Simulation summary

Cs2Pb2S3 in R-3m was studied in HSE06, where its calculated E_g (direct) equals 1.28 eV.

Within r²SCAN+U, MnCuRbF6 in C2/m is found to have a largest site-resolved magnetic moment of 3.30 μ_B, a magnetization of 0.25 T and a min(E_non-FM) − E_FM of -21 meV per magnetic atom.

K3Ni4Co2Te6 in Immm was studied in r²SCAN, where its E_f equals -0.4 eV/atom.

RhSr2H5 in P4/nmm was studied in r²SCAN, where its mean atomic volume equals 14 Å^3/atom.